Simulation summary

Within r²SCAN, Ca3RhAl3Si2 (P-62m) is found to have a real part of the dielectric constant at a wavelength of 633 nm of 6.0 and an imaginary part of the dielectric constant at a wavelength of 633 nm of 18.
Rh6Ir2Cu (C2/m) was studied in r²SCAN, where its real part of the dielectric constant at a wavelength of 633 nm equals -34 and its imaginary part of the dielectric constant at a wavelength of 633 nm equals 34.
Within r²SCAN, Zn$_{2}$Cu$_{2}$Y (P4/nmm) is found to have a real part of the dielectric constant at a wavelength of 633 nm of -14 and an imaginary part of the dielectric constant at a wavelength of 633 nm of 7.1.
Within r²SCAN, YScPdPt (Amm2) is found to have a real part of the dielectric constant at a wavelength of 633 nm of -0.95 and an imaginary part of the dielectric constant at a wavelength of 633 nm of 16.
Sc2Rh (I4/mcm) was studied in r²SCAN, where its real part of the dielectric constant at a wavelength of 633 nm equals -0.48 and its imaginary part of the dielectric constant at a wavelength of 633 nm equals 15.
In$_{2}$ZnIr$_{2}$NiZr$_{3}$ (Amm2) was studied in r²SCAN, where its real part of the dielectric constant at a wavelength of 633 nm equals 5.5 and its imaginary part of the dielectric constant at a wavelength of 633 nm equals 24.
ordered In$_{0.75}$Ga$_{0.25}$Bi (P$\bar{4}$3m) was studied in r2SCAN+rVV10, where its real part of the dielectric constant at a wavelength of 633 nm equals 1.2 and its imaginary part of the dielectric constant at a wavelength of 633 nm equals 28.
Ag$_{4}$Y$_{3}$Ca (P4/mmm) was studied in r²SCAN, where its real part of the dielectric constant at a wavelength of 633 nm equals -3.0 and its imaginary part of the dielectric constant at a wavelength of 633 nm equals 4.4.
SrPdPtBi2 (P21/m) was studied in r2SCAN+rVV10, where its real part of the dielectric constant at a wavelength of 633 nm equals -4.1 and its imaginary part of the dielectric constant at a wavelength of 633 nm equals 11.
CrLaC (P4/nmm) was studied in r2SCAN+rVV10, where its real part of the dielectric constant at a wavelength of 633 nm equals 5.1 and its imaginary part of the dielectric constant at a wavelength of 633 nm equals 17.
AlGa$_{4}$Pd$_{3}$La$_{2}$ (P$\bar{4}$m2) was studied in r²SCAN, where its real part of the dielectric constant at a wavelength of 633 nm equals -6.0 and its imaginary part of the dielectric constant at a wavelength of 633 nm equals 16.
BaCo2B2 (I4/mmm) was studied in r²SCAN, where its real part of the dielectric constant at a wavelength of 633 nm equals 3.4 and its imaginary part of the dielectric constant at a wavelength of 633 nm equals 11.
AuPt$_{2}$Mg (P4/mmm) was studied in r²SCAN, where its real part of the dielectric constant at a wavelength of 633 nm equals -6.6 and its imaginary part of the dielectric constant at a wavelength of 633 nm equals 22.
Within r²SCAN, Ga$_{4}$Rh$_{4}$La$_{3}$ (C2/m) is found to have a real part of the dielectric constant at a wavelength of 633 nm of -2.4 and an imaginary part of the dielectric constant at a wavelength of 633 nm of 16.
Within r²SCAN, ordered YPd$_{2}$Ga$_{1.5}$Al$_{0.5}$ (P$\bar{4}$m2) is found to have a real part of the dielectric constant at a wavelength of 633 nm of -9.4 and an imaginary part of the dielectric constant at a wavelength of 633 nm of 9.5.
Within r²SCAN, Pd$_{4}$Ni (R$\bar{3}$m) is found to have a real part of the dielectric constant at a wavelength of 633 nm of -15 and an imaginary part of the dielectric constant at a wavelength of 633 nm of 20.
Within r²SCAN, Ag$_{2}$RuLa$_{3}$ (Immm) is found to have a real part of the dielectric constant at a wavelength of 633 nm of -5.2 and an imaginary part of the dielectric constant at a wavelength of 633 nm of 19.
Within r²SCAN, Ti2RuS4 (C2/m) is found to have a real part of the dielectric constant at a wavelength of 633 nm of 2.8 and an imaginary part of the dielectric constant at a wavelength of 633 nm of 12.
Within r²SCAN, PdIr5S8 (F-43m) is found to have a real part of the dielectric constant at a wavelength of 633 nm of 9.5 and an imaginary part of the dielectric constant at a wavelength of 633 nm of 8.1.
AuNi$_{3}$Sc$_{4}$ (R$\bar{3}$m) was studied in r²SCAN, where its real part of the dielectric constant at a wavelength of 633 nm equals -0.71 and its imaginary part of the dielectric constant at a wavelength of 633 nm equals 7.0.
CuPd$_{3}$Te (P2$_{1}$/m) was studied in r²SCAN, where its real part of the dielectric constant at a wavelength of 633 nm equals -4.7 and its imaginary part of the dielectric constant at a wavelength of 633 nm equals 17.
Within r²SCAN, BeZr$_{2}$P (P2$_{1}$/m) is found to have a real part of the dielectric constant at a wavelength of 633 nm of 3.8 and an imaginary part of the dielectric constant at a wavelength of 633 nm of 17.
Within r²SCAN, Sn$_{2}$Ni$_{2}$Hf (P4/nmm) is found to have a real part of the dielectric constant at a wavelength of 633 nm of 2.2 and an imaginary part of the dielectric constant at a wavelength of 633 nm of 23.
Ir$_{4}$LaSe$_{8}$ (R$\bar{3}$m) was studied in r²SCAN, where its real part of the dielectric constant at a wavelength of 633 nm equals 15 and its imaginary part of the dielectric constant at a wavelength of 633 nm equals 7.2.